## potassium chromium sulfide (KCrS<sub>2</sub>) in R-3m, share: 18
HSE06 with 18% exact exchange results
energy gap E<sub>g</sub> from HSE06 with a mixing parameter of 18%: 2.21 eV